Calculated properties

Formula; Theory; q_Bader(ads) [e]; Change in work function due to adsorption of one adsorbate per 1.07 nm² [eV]; Highest unscaled harmonic adsorbate frequency ω_max [cm-1]
CH3C(CH)O adsorbed on Al-terminated RuAl(100); rev-vdW-DF2; -1.61; 0.54; 3038